Simulation summary

MS2 predicts that TiSi (Pm-3m) has a density of states within about 0.2 eV of the Fermi level of 1.412 states/eV per atom and a mean Fermi velocity of 2.591 10⁵ m/s.

HISS+SOC gives Ti2GaC (#160) (uniaxial strain ∥ [1-100]: -2%) a density of states within about 0.2 eV of the Fermi level of 0.217 states/eV per atom and a mean Fermi velocity of 6.189 10⁵ m/s.

r2SCAN gives V3Cr3Sb2 (#155) (under 20 GPa) a density of states within about 0.2 eV of the Fermi level of 0.683 states/eV per atom.

PBEsol gives PtNi2Cd4 (#166) a density of states within about 0.2 eV of the Fermi level of 0.434 states/eV per atom.

r²SCAN+SOC predicts that YAg5 (#12) has a density of states within about 0.2 eV of the Fermi level of 0.430 states/eV per atom.

LDA gives Ba2CaAu (#59) (under biaxial strain of -0.8% in the (100) plane) a density of states within about 0.2 eV of the Fermi level of 1.157 states/eV per atom.

r2SCAN predicts that V5Co (Cmmm) (+1.5% biaxial strain in the (001) plane) has a density of states within about 0.2 eV of the Fermi level of 0.874 states/eV per atom, an energy relative to the unstrained cell of 3.916 meV/atom and a mean in-plane stress, positive in tension of 3.289 GPa.

r²SCAN+rVV10 predicts that ScRu2Sb2 (#139) has a density of states within about 0.2 eV of the Fermi level of 0.486 states/eV per atom.

r2SCAN predicts that Fe4NiGa5 (#123) has a density of states within about 0.2 eV of the Fermi level of 0.808 states/eV per atom, a spin polarisation near the Fermi level of -59.82 % and a largest spin moment on one atom of 2.300 μB.

HSE06 predicts that Sc6AlSn (#123) (strained +1.5% in shear between [001] and [100]) has a density of states within about 0.2 eV of the Fermi level of 1.327 states/eV per atom, an energy relative to the unstrained cell of 0.730 meV/atom and a shear stress of 0.702 GPa.

HSE06 predicts that Mg2RuCu (#123) (under biaxial strain of +3% in the (110) plane) has a density of states within about 0.2 eV of the Fermi level of 0.318 states/eV per atom, a mean Fermi velocity of 5.777 10⁵ m/s, an energy relative to the unstrained cell of 14.64 meV/atom and a mean in-plane stress, positive in tension of 5.122 GPa.

r2SCAN predicts that BaIn4GeSi2 (#123) has a density of states within about 0.2 eV of the Fermi level of 0.418 states/eV per atom.

r²SCAN+SOC predicts that NbTa4PtAl2 (#6) (remark: doubtful) has a density of states within about 0.2 eV of the Fermi level of 0.560 states/eV per atom.

r²SCAN-L predicts that IrCo5Ni4 (#156) (under 7.5 GPa) has a density of states within about 0.2 eV of the Fermi level of 1.011 states/eV per atom, a spin polarisation near the Fermi level of -52.86 % and a largest spin moment on one atom of 1.778 μB.

LDA (VWN) predicts that Cu2SnSTe2 (#156) (remark: doubtful) has a density of states within about 0.2 eV of the Fermi level of 0.609 states/eV per atom.

AM05+SOC predicts that Hf2VS6 (#148) (under 3 GPa) (remark: doubtful) has a density of states within about 0.2 eV of the Fermi level of 0.492 states/eV per atom.